Computed values

1. gas-phase ligand exchange NiCp2 + AlCl3 → NiCpCl + AlCpCl2: PBE0-D3(BJ)//ωB97X-D3(BJ) (remark: not checked against measurements) ΔH_rxn at 298 K 50.7 kJ mol⁻¹
2. gas-phase reaction Ir(hfac)(chd) + NH3 → Ir(NH2)(chd) + Hhfac, chd: 1,3-cyclohexadiene, hfac: hexafluoroacetylacetonato: ωB97M(2)//PBE0-D3(BJ) (remark: not checked against measurements) enthalpy of reaction at 298 K 131.2 kJ mol⁻¹
3. the gas-phase reaction MoO2Cl2 + SiH4 → MoO2HCl + SiH3Cl: CCSD(T)//PBE0-D3(BJ) (remark: not checked against measurements) enthalpy of reaction at 298 K 43.0 kJ mol⁻¹
4. homogeneous gas reaction in which TiBr4 and Al(C2H5)3 swap ligands to yield Ti(C2H5)Br3 and Al(C2H5)2Br: ωB97M-V//ωB97X-D3(BJ) (remark: not checked against measurements) ΔH_rxn at 298 K -39.7 kJ mol⁻¹, Gibbs free energy change for the reaction at 100 °C and 1 bar -49.0 kJ mol⁻¹, Gibbs free energy change for the reaction at 200 °C and 1 bar -51.9 kJ mol⁻¹, Gibbs free energy change for the reaction at 300 °C and 1 bar -54.9 kJ mol⁻¹, Gibbs free energy change for the reaction at 400 °C and 1 bar -58.0 kJ mol⁻¹